| Compound | Symmetry | Method | Remark | Result |
|---|---|---|---|---|
| FeIrO5 | P-1 | r2SCAN+U | - | Fe spin moment magnitude (with SOC) 3.78 μB; net spin moment μS from a spin-orbit calculation 3.65 μB per formula unit |
| Y3Zn3Si2 | Cmcm | DFT (r2SCAN) | - | principal EFG component Vzz at the Si site 1.68 ×10²¹ V/m²; quadrupole asymmetry parameter for silicon 0.08 |
| Nb12IrAl3 | Pmmm | DFT (r2SCAN) | - | interband part of Im ε(ω) at a photon energy of 3 eV 19; interband part of Im ε(ω) at a photon energy of 5 eV 11 |
| FeNi6Cu | P4/mmm | DFT (r2SCAN) | metallic, and in good metals electrons carry most of the heat | K/G 2.18; longitudinal sound velocity vL 6.08 km/s; shear-wave speed cs 3.24 km/s; mean sound velocity vm 3.62 km/s; Debye temperature 489 K; minimum lattice contribution to the thermal conductivity 1.4 W m⁻¹ K⁻¹ |